First-principles data

| crystal | symmetry | method | result | lab value |
|---|---|---|---|---|
| VO2 | Pca2_1, #29 | HSE06 | Heyd–Scuseria–Ernzerhof (HSE06) energy gap Eg 2.06 eV | VO2 (phase not stated): band gap = 0.6 eV (insulating phase) |
| ScCuB4 | Cmmm, #65 | PBE | cell volume per atom 9.2 Å³ per atom | - |
| LaMnGa | Amm2, #38 | PBE | E_form -0.22 eV atom⁻¹ | - |
| rock-salt MgSe | - | diffusion Monte Carlo on cohesion (with LDA's fixed nodes) | E_coh (DMC) 3.56 eV atom⁻¹ | MgSe (phase not stated): cohesive energy = 662 kJ/mol (heats of formation) |